Calculated properties

[DFT-PBEsol] tetragonal NbTiO₄ (I4̄m2), (001) biaxial strain, ε∥ = +1.6%, ε⊥ = 0: density of states within about 0.2 eV of the Fermi energy = 0.619 states/eV per atom, spin polarization near EF = 71.03 %, largest single-site spin moment (m_max) = 0.362 μ_B